optB88-vdW predicts that GaAlS₃ in Cmc2₁ (-2.25% (010) biaxial strain) has a calculated band gap of 2.75 eV.
TPSS gives Zr₃CoPd₂Ge₃ in Amm2 a calculated band gap of 0.00 eV.